| Compound | Space group | System | Method | Remark | Result |
|---|---|---|---|---|---|
| Sn3SSeTe | C2/m | C2 chemical order, 57% hetero-pairs | optB88-vdW | doubtful: the cell's symmetry or starting geometry may have kept it from a lower structure | mean atomic volume 30 Å^3/atom |
| CoRhBr6 (cobalt rhodium bromide) | R-3 | - | DFT-HSE06 | - | net magnetic moment μ 0.5 μB per atom |